DFT results

With r²SCAN+U, we obtain for hexagonal LiFe3Pt2O9 (P63/mcm, hexagonal) a magnetisation μ₀M with spins free to rotate of 0.00 T and a resultant moment per magnetic site with spin orientations relaxed of 0.00 μ_B.

Calculations on MnS (P-3m1) with r²SCAN+rVV10 yield a magnetisation μ₀M with spins free to rotate of 0.00 T and a resultant moment per magnetic site with spin orientations relaxed of 0.00 μ_B.

Calculations on trigonal Mo4TcO14 (P3m1, trigonal) with r²SCAN+U yield a magnetisation μ₀M with spins free to rotate of 0.00 T and a resultant moment per magnetic site with spin orientations relaxed of 0.00 μ_B.

Calculations on L12 Mn3Ir (Pm-3m) with r²SCAN yield a magnetisation μ₀M with spins free to rotate of 0.00 T and a stabilization energy of the lowest collinear or noncollinear state relative to the ferromagnet of 465 meV per magnetic atom.

With r²SCAN, we obtain for Mn2CuGa (I4/mmm) a magnetisation μ₀M with spins free to rotate of 1.00 T and a stabilization energy of the lowest collinear or noncollinear state relative to the ferromagnet of 72 meV per magnetic atom.

Calculations on hexagonal MnSc2In2Al3O12 (P-6m2, hexagonal) with r²SCAN yield a magnetisation μ₀M with spins free to rotate of 0.00 T and a resultant moment per magnetic site with spin orientations relaxed of 0.00 μ_B.

Calculations on tetragonal Mn3Pd (P-4m2, tetragonal) with r²SCAN yield a magnetisation μ₀M with spins free to rotate of 0.00 T and a stabilization energy of the lowest collinear or noncollinear state relative to the ferromagnet of 245 meV per magnetic atom.

With r²SCAN+U, we obtain for hexagonal NaFe3Pt2O9 (P63/mcm, hexagonal) a magnetisation μ₀M with spins free to rotate of 0.00 T and a resultant moment per magnetic site with spin orientations relaxed of 0.00 μ_B.

With r²SCAN+U, we obtain for monoclinic Fe3ScO6 (P21, monoclinic) a magnetisation μ₀M with spins free to rotate of 0.14 T and a stabilization energy of the lowest collinear or noncollinear state relative to the ferromagnet of 201 meV per magnetic atom.

Calculations on trigonal Ag7Zn7Fe3GaO3F27 (P3, trigonal) with r²SCAN yield a magnetisation μ₀M with spins free to rotate of 0.00 T and a stabilization energy of the lowest collinear or noncollinear state relative to the ferromagnet of 311 meV per magnetic atom.